First-principles data

Task: estimate the HSE06 ΔSCF on r²SCAN+rVV10 geometries result for a surface Ge atom (bonded to 3 Ge, and to C of the adsorbate; 0.5 Å below the adsorbate-free surface's top heavy atom) beside intact adsorbed MgCp2 on bare Ge(100) p(2×2) surface with tilted dimers (adsorbate coverage of 0.78 per nm²) (remark: its lab check passed, but had no case like this; partly dissociated, with a bond stretched by over 18%; a 3p hole stands in for the 3d one).
Answer: Ge 3d5/2 core ionization energy (relative to the vacuum level of the surface with no adsorbate, calibrated using one experimental peak) 33.96 eV and Ge 3d5/2 binding energy shift relative to the substrate peak 0.14 eV